| formula | space group | theory | permittivity at 633 nm (ε1) | permittivity at 633 nm (ε2) |
|---|---|---|---|---|
| Sc$_{4}$Ru$_{2}$CuAl | R-3m | r²SCAN | 5.6 | 12 |
| NbVCrRu | P4mm | r²SCAN | 7.7 | 39 |
| Ir$_{2}$Pt | Immm | r²SCAN | -24 | 35 |
| Ni3Ga2Al2 | R-3m | r²SCAN | -4.4 | 9.3 |
| ZrTi$_{2}$Te | Cmcm | r²SCAN | 2.4 | 20 |
| Ta3Al | Pm-3n | r²SCAN | 1.9 | 29 |
| YScAu$_{2}$Si$_{2}$ | P3m1 | r²SCAN | 3.3 | 30 |
| La$_{4}$RhSb | C2/c | r²SCAN | -1.3 | 16 |
| LaRhZn$_{2}$ | Cmcm | r²SCAN | 0.70 | 18 |
| Pd$_{6}$ZnAs | P4/mmm | r²SCAN | -6.7 | 34 |
| YPd$_{7}$Te$_{2}$ | I4/mmm | r²SCAN | -1.6 | 21 |
| Ag$_{5}$BiS$_{5}$ | C2/m | r²SCAN | 5.4 | 4.4 |
| Sr3Mg4In4 | Immm | r²SCAN | 1.4 | 29 |
| YPt$_{2}$CuSi$_{2}$ | P-3m1 | r²SCAN | -3.9 | 11 |
| La$_{6}$RhIrPt$_{2}$ | R3 | r²SCAN | -0.34 | 14 |
| RhNb$_{3}$Se$_{6}$ | P6$_{3}$22 | r²SCAN | 11 | 11 |
| Ru$_{3}$GaGe$_{2}$ | P4/mmm | r²SCAN | 7.2 | 12 |
| Fr2ScTe3 | Cmcm | r2SCAN+rVV10 | 4.2 | 0.85 |
| Y$_{2}$Ga$_{2}$Al | P4/mbm | r²SCAN | 1.4 | 18 |
| LaMgAgAl | F-43m | r²SCAN | 1.0 | 26 |
| Ba$_{4}$Ir$_{3}$O$_{10}$ | Cmce | r²SCAN | 3.0 | 0.37 |
| SnNbSe2 | P-6m2 | r²SCAN | 1.1 | 11 |
| Sr$_{2}$Au$_{3}$Al | Pmm2 | r²SCAN | -6.2 | 6.7 |
| SrNi$_{2}$Sn | Pmma | r²SCAN | -4.9 | 14 |
| Ca2LaRhPt2Pb3 | Amm2 | r²SCAN | 1.2 | 20 |
| Ag$_{2}$ZnSnTe$_{3}$S | Cm | r2SCAN+rVV10 | 8.6 | 3.9 |
| Ca2GaSi3 | Imm2 | r²SCAN | -0.68 | 10 |
| La$_{2}$Sn$_{3}$ | P4/mbm | r²SCAN | -0.64 | 20 |
| Y$_{2}$IrSn | P2$_{1}$/m | r²SCAN | -1.7 | 16 |
| Hf$_{4}$NbZn$_{3}$ | P4/mmm | r²SCAN | 5.1 | 22 |
| BaMg$_{2}$Ag$_{2}$Ga$_{2}$ | R-3m | r²SCAN | -3.5 | 8.2 |
| Sc4HfRu5 | P4/mmm | r²SCAN | 6.2 | 11 |